DFT results

Calculations on a-ZnO-Al2O3-SiO2-SnO2 (14 mol% SiO2, 8.6 mol% SnO2 and 7.5 mol% Al2O3, balance ZnO) with r²SCAN (remark: a learned potential made the glass) yield a static relative permittivity εr of 10.9.
With r²SCAN, we obtain for a-La2O3-SiO2 (42.9 mol% La2O3, balance SiO2) (remark: a learned potential made the glass) a static relative permittivity εr of 16.6.
Calculations on amorphous GeO2-doped ZnO (20 mol% GeO2) with r²SCAN (remark: a learned potential made the glass) yield a static relative permittivity εr of 11.7.
Calculations on a-Si0.95Ca0.05O0.39N1.04 with r²SCAN (remark: a learned potential made the glass) yield a static relative permittivity εr of 7.74.